When Ga3PSe3 in #20 is calculated with a fit to the RPA's screening (on r²SCAN's bands), the inverse screening length is 1.21 Å⁻¹.
When WMo2Si6 in I4/mmm is calculated with r²SCAN, the heat of formation is -0.42 eV atom⁻¹.
When HfZn2Sr2N4 in #166 is calculated with r²SCAN, the crystallographic density Dx is 7.26 g cm⁻³, the energy above the lowest-energy combination of other phases is 27 meV/atom and the cohesive energy of the solid is 4.49 eV atom⁻¹.
We ran PBE on Ta5Te4S4 in #216 and found that its heat of formation is -0.48 eV atom⁻¹.